an N vacancy with added O near the interface of Si3N4 on the polar faces of GaN, 1.5 Å into the amorphous Si3N4 from interface 1, the Ga face, (0001), of GaN against Si3N4 by DFT-HSE06 (remark: one site in one model; the defect moves or rebonds away from this site; not checked against measurements) => energy released on binding a free O atom, with the defect in charge state +1 both before and after 7.68 eV, energy released on binding a free O atom, with the defect in charge state 0 both before and after 7.09 eV, energy released on binding a free O atom, with the defect in charge state -1 both before and after 7.06 eV, energy cost of removing the bound O as a free atom with the Fermi energy at the valence band edge Ev of GaN 7.68 eV, binding energy with respect to free atomic oxygen for a mid-gap Fermi level in GaN (positive means favourable) 7.68 eV, energy released on binding a free O atom with the Fermi level at the bottom of the GaN conduction band 7.06 eV